Crystal; Case; Method; Remark; Result
NH2_ad on the molybdenum (110) facet already bearing Cp ligands at a surface density of 1.7 nm⁻²; 1.75 nm² surface supercell; rev-vdW-DF2; -; "net adsorbate charge (Bader partitioning of the electron density) -0.53 e; adsorption-induced work function change -0.11 eV; highest harmonic vibrational frequency of the adsorbate 3397 cm^-1"
SiMe2Cl2 adsorbed on bare Ru(0001); coverage 0.99 per nm², intact; r2SCAN+rVV10; at best metastable, as a reacted form is lower in r2SCAN+rVV10; "Bader net charge on the adsorbed molecule or its fragments 0.01 e; work function change upon adsorption -1.66 eV"
1,2,4-triazole adsorbed on amorphous SiO2 with 4.1 OH per nm²; associative (non-dissociative) adsorption at 0.69 nm⁻²; r2SCAN+rVV10; "distant slab atoms move, so it may depend on the cell's size; one small patch, and a learned potential made the glass; the surface is metastable, as it has a lower form"; "Bader net charge on the adsorbed molecule or its fragments 0.07 e; adsorption-induced change in vacuum level, ΔE_vac -0.15 eV"
HI over Ir(111) partly covered by a (2×2) O adlayer of one-quarter monolayer in fcc threefold hollows; associative (non-dissociative) adsorption at 0.98 nm⁻²; r2SCAN+rVV10; at best metastable, as a reacted form is lower in r2SCAN+rVV10; "Bader net charge on the adsorbed molecule or its fragments 0.30 e; work function change upon adsorption -0.76 eV"